GW (G0W0 from PBEsol) run on SnGe3Se4 (Pm) finished: calculated lowest direct bandgap = 1.109 eV
MACE-MPA-0 (machine-learned potential) run on HfZr4CN4 (R-3m, no. 166), +3% biaxial strain parallel to (11-20) finished: cell volume per atom = 12.8 Å^3/atom
DFT-PBEsol run on GaAlN2 (P3m1, no. 156) finished: calculated bandgap = 2.98 eV
PET-OMAD-S (machine-learned potential) run on TaN (P-62m, no. 189), +3% biaxial strain parallel to (0001) finished: ΔE vs. the undeformed cell = 37.59 meV/atom, mean in-plane stress (negative in compression) = 17.14 GPa
DFT-PBE run on ZrHfO4 (P-4m2, no. 115), at 9 GPa finished: lowest optical phonon frequency at Γ (imaginary shown as negative) = 114.2 cm⁻¹
DFT-PBEsol run on P2Se (I41/amd) finished: mass density = 4.534 g/cm^3, mean distance to the closest neighbouring atom = 2.481 Å, length of lattice vector a = 6.385 Å, c lattice constant = 5.064 Å, average of the 6 shortest interatomic distances from the P site = 2.552 Å
DFT-PBE run on NaBaZrBiO6 (P4/nmm), -1% uniaxial strain along [110] finished: calculated lowest direct bandgap = 1.322 eV
MS2 run on SnGeS4, isolated sheet, uniaxial strain of -2% in the sheet plane, transverse to the shortest primitive vector finished: calculated lowest direct bandgap = 1.327 eV